Simulation summary

## gas-phase dissociative ionization e⁻ + MoO2(OMe)2 → MoO2(OMe)⁺ + OCH3 + 2 e⁻
PBE0-D3(BJ)//ωB97X-D3(BJ) results
remark: not checked against measurements
thermochemical threshold energy at 0 K: 12.62 eV

## SiH3⁻ formation from gaseous ZnH(SiH3) by electron-induced ion-pair dissociation, leaving ZnH⁺
B2GP-PLYP-D3(BJ)//ωB97X-D3(BJ) results
remark: not checked against measurements
thermochemical threshold energy at 0 K: 9.52 eV

## C2H⁺ formation from gas-phase C2H2 (e⁻ + C2H2 → C2H⁺ + H + 2e⁻), parent molecule: acetylene
PBE0-D3(BJ)//ωB97X-D3(BJ) results
thermochemical threshold energy at 0 K: 17.05 eV

## gas-phase reaction e + VO(OH)2 → OH⁺ + VO(OH) + 2e
PBE0-D3(BJ)//ωB97X-D3(BJ) results
remark: not checked against measurements
thermochemical threshold energy at 0 K: 17.55 eV

## the gas-phase dissociative electron attachment e⁻ + SiFCl2Br → SiFCl2 + Br⁻
r2SCAN-D4//ωB97X-D3(BJ) results
remark: not checked against measurements
thermochemical threshold energy at 0 K: 0.62 eV

## gas-phase electron-impact dissociative ionization e + CH3CO → CO⁺ + CH3 + 2e, parent molecule: acetyl radical
ωB97M-V//ωB97X-D3(BJ) results
remark: not checked against measurements
thermochemical threshold energy at 0 K: 14.67 eV

## SnHBr⁺ formation from gas-phase SnHBr2 (e⁻ + SnHBr2 → SnHBr⁺ + Br + 2e⁻)
ωB97M-V//ωB97X-D3(BJ) results
remark: not checked against measurements
thermochemical threshold energy at 0 K: 10.80 eV

## the gas-phase dissociative ionization e⁻ + Hf(NMe2)(OH)2 → Hf(OH)2⁺ + NMe2 + 2 e⁻
CCSD(T)//ωB97X-D3(BJ) results
remark: not checked against measurements
thermochemical threshold energy at 0 K: 10.43 eV

## the gas-phase dissociative electron attachment e⁻ + AlH3(CO) → AlH2(CO)⁻ + H
r2SCAN-D4//ωB97X-D3(BJ) results
remark: not checked against measurements
thermochemical threshold energy at 0 K: 1.84 eV

## dissociative electron attachment to gas-phase Ta(OH)2 forming OH⁻ and Ta(OH)
r2SCAN-D4//ωB97X-D3(BJ) results
remark: not checked against measurements; a ground state's spin is unsure
thermochemical threshold energy at 0 K: 4.45 eV

## the gas-phase ion-pair formation e⁻ + CH2SiH3 → SiH3⁺ + CH2⁻ + e⁻, parent molecule: silylmethyl radical
B2GP-PLYP-D3(BJ)//ωB97X-D3(BJ) results
remark: not checked against measurements
thermochemical threshold energy at 0 K: 11.59 eV

## gas-phase dissociative electron attachment e⁻ + Si(vinyl)F2 → SiF2⁻ + C2H3
PBE0-D3(BJ)//ωB97X-D3(BJ) results
remark: not checked against measurements
thermochemical threshold energy at 0 K: 1.77 eV

## gas-phase dissociative ionization e⁻ + Ta(SiMe3)F4 → TaF4 + SiMe3⁺ + 2 e⁻
r2SCAN-D4//ωB97X-D3(BJ) results
remark: not checked against measurements
thermochemical threshold energy at 0 K: 8.71 eV

## gas-phase dissociative electron attachment e⁻ + Rh(chd) → Rh⁻ + chd, chd: 1,3-cyclohexadiene
PBE0-D3(BJ)//ωB97X-D3(BJ) results
remark: not checked against measurements; an atom's spin-orbit lowering may be too small
thermochemical threshold energy at 0 K: 1.04 eV

## reaction PCl2(SH)(g) + e⁻ → PCl(SH)(g) + Cl⁻(g)
B2GP-PLYP-D3(BJ)//ωB97X-D3(BJ) results
remark: not checked against measurements
thermochemical threshold energy at 0 K: -0.35 eV

## the gas-phase ion-pair formation e⁻ + Ti(NH2) → Ti⁺ + NH2⁻ + e⁻
PBE0-D3(BJ)//ωB97X-D3(BJ) results
remark: not checked against measurements
thermochemical threshold energy at 0 K: 9.51 eV

## dissociative electron ionisation of an isolated SeO2F2 molecule giving neutral SeOF2, O⁺ and 2 outgoing electrons
B2GP-PLYP-D3(BJ)//ωB97X-D3(BJ) results
remark: not checked against measurements
thermochemical threshold energy at 0 K: 15.69 eV

## the gas-phase ion-pair formation e⁻ + GeBr2I → GeBrI⁺ + Br⁻ + e⁻
ωB97M-V//ωB97X-D3(BJ) results
remark: not checked against measurements
thermochemical threshold energy at 0 K: 7.52 eV

## the gas-phase ion-pair formation e⁻ + Ru(CO)(CNMe) → Ru(CO)⁺ + CNMe⁻ (as loosely held pieces) + e⁻, CNMe: methyl isocyanide
ωB97M-V//ωB97X-D3(BJ) results
remark: not checked against measurements; unsure, as CCSD(T) disagrees; a ground state's spin is unsure
thermochemical threshold energy at 0 K: 9.13 eV

## gas-phase dissociative electron attachment e⁻ + Sb(NMe2)3 → Sb(NMe2)2⁻ + NMe2
B2GP-PLYP-D3(BJ)//ωB97X-D3(BJ) results
remark: not checked against measurements
thermochemical threshold energy at 0 K: 1.32 eV

## dissociative electron ionisation of an isolated FeF(CO)2 molecule giving neutral Fe(CO)2, F⁺ and 2 outgoing electrons
PBE0-D3(BJ)//ωB97X-D3(BJ) results
remark: not checked against measurements; the double hybrid and the other functionals disagree; a ground state's spin is unsure
thermochemical threshold energy at 0 K: 22.44 eV

## gas-phase dissociative ionization e⁻ + tBuBr → CH3CBrCH3 + CH3⁺ + 2 e⁻, parent molecule: tert-butyl bromide
PBE0-D3(BJ)//ωB97X-D3(BJ) results
thermochemical threshold energy at 0 K: 13.53 eV

## reaction IrOCl3(g) + e⁻ → IrCl3(g) + O⁻(g)
r2SCAN-D4//ωB97X-D3(BJ) results
remark: not checked against measurements
thermochemical threshold energy at 0 K: 2.68 eV

## dissociative electron ionisation of an isolated ClNO2 molecule giving neutral ClNO, O⁺ and 2 outgoing electrons
r2SCAN-D4//ωB97X-D3(BJ) results
remark: not checked against measurements
thermochemical threshold energy at 0 K: 16.98 eV